Computed values

| Compound | Case | Theory | N–N distance at the transition state (breaking bond) [Å] | Magnitude of the TS imaginary frequency with the slab atoms held fixed [cm^-1] | net Bader charge of the adsorbate at the transition state [e] | ZPVE correction to the forward barrier height [eV] |
|---|---|---|---|---|---|---|
| N2O* dissociation to NO* and N* on the Ru(0001) surface at a Cp precoverage of 1.9 nm⁻² | 1.59 nm² cell | rev-vdW-DF2 | 1.68 | 335 | -1.29 | -0.02 |